DFT results

Formula	Case	Functional	Bond length from Cd to the ligand's phosphoryl O [Å]	Length of the shortest Cd–OH₂ bond [Å]	Largest Cd–O$_w$ bond distance [Å]
[Cd(HPO$_4$)(H$_2$O)$_5$] dissolved in water	distorted octahedral, singlet, ligand bound by 1 phosphoryl O, protonated at phosphoryl O; ligand, in any protonation state: phosphate	B3LYP-D4/C-PCM with no outer waters	2.260	2.313	2.433